LAK gives Mn2PtZn intermetallic in P4mm, #99 (remark: not the ground state; doubtful: it includes the strain energy of another functional's geometry) a formation energy per atom of -0.26 eV atom⁻¹.

MACE-MPA-0 (machine-learned potential) predicts that Ga4Al2NAs5 in P3m1 has a formation energy per atom of -0.27 eV atom⁻¹.

PBE gives Mn3Zn2In in P4/mmm a formation energy per atom of 0.12 eV atom⁻¹.

PBE gives the indium gallium aluminum oxide In2GaAlO6 in R3, #146 (remark: doubtful: it includes the strain energy of another functional's geometry) a formation energy per atom of -1.91 eV atom⁻¹.

SevenNet-l3i5 (machine-learned potential) predicts that Nb2PtNiSi2 in P21/m has a formation energy per atom of -0.79 eV atom⁻¹.

PET-OMat-S (machine-learned potential) gives InB4As5 in R3m, #160 (remark: doubtful: it includes the strain energy of another functional's geometry) a formation energy per atom of 0.09 eV atom⁻¹.

PET-OMat-S (machine-learned potential) predicts that Na2IBr in P4/mmm, #123 has a formation energy per atom of -1.51 eV atom⁻¹.

MACE-MPA-0+D3(BJ) (machine-learned potential) gives the strontium hafnium zirconium oxide Sr2HfZrO6 in Fm-3m, #225 a formation energy per atom of -3.52 eV atom⁻¹.